Simulation summary

## Al2O3 on cation-terminated In0.5Ga0.5As(001), Al atom (bonded to 5 O at 1.79 to 1.91 Å; 5.5 Å into the amorphous Al2O3 from the interface) in a stack
r2SCAN ΔSCF on HSE06 geometries results
remark: atoms' shifts narrowly missed their lab check; one small model of the interface; the alloy is an ordered stand-in; the frozen core made Al's shifts 12% off in test molecules
Al 2p XPS peak shift towards higher binding energy from the average position inside the amorphous Al2O3: 0.00 eV

## gas-phase reaction Hf(CF3)(OMe)3 → Hf(CF3)(OMe)2 + OMe
PBE0-D3(BJ) results
reactant Hf-O distance to the leaving group: 1.898 Å
total WMBO to the leaving ligand: 1.04
relaxed force constant of the bond that breaks: 434 N/m
sum of Bader atomic charges over the leaving ligand in the reactant: -0.64 e
ΔE_elec for dissociation into unrelaxed fragments: 533 kJ mol⁻¹